First-principles data

1. BiIn2Te4 [I4/m]: r2SCAN+rVV10 mean atomic volume 36 A^3/atom
2. monoclinic Hf$_3$VMn$_8$ [Cm]: DFT-r2SCAN mean atomic volume 15 A^3/atom
3. tetragonal K$_5$CdF$_8$ [I-4]: DFT-r2SCAN mean atomic volume 16 A^3/atom
4. monoclinic Ag$_3$Au$_4$Al$_2$ [C2/m]: DFT-r2SCAN mean atomic volume 17 A^3/atom
5. rhombohedral Sc$_8$CP$_3$Te$_4$ [R-3m]: DFT-r2SCAN mean atomic volume 21 A^3/atom
6. triclinic C$_{24}$H$_{38}$N$_6$O$_4$P$_2$PdS$_4$ [P-1]: r2SCAN+rVV10 mean atomic volume 10 A^3/atom
7. orthorhombic Ni$_3$PdN [Cmmm]: DFT-r2SCAN mean atomic volume 11 A^3/atom
8. FeAs4 [C2/m]: DFT-r2SCAN mean atomic volume 18 A^3/atom